{"formula": "amorphous InGaZnO4", "case": "O atom (bonded to 2 In, 1 Ga and 1 Zn; 2.94 Å from the defect) at an O vacancy holding one H (charge +1; as H on metal; the missing O was bonded to 1 In and 2 Ga; nearest metals Ga at 1.9 Å, Ga at 2.1 Å, In at 2.3 Å, Zn at 2.8 Å and Zn at 3.1 Å)", "xc": "r²SCAN", "remark": "not checked against measurements; a learned potential made the glass; includes a lasting rearrangement of the glass; without the cell's charged background, about 0.2 eV higher per unit of positive charge; with the core hole its sign may differ", "initial-state O 1s core-level shift (CLS) from the mean O binding energy in the defect-free film [eV]": -0.06, "defect-induced initial-state shift in the O 1s binding energy of the same atom [eV]": -0.02}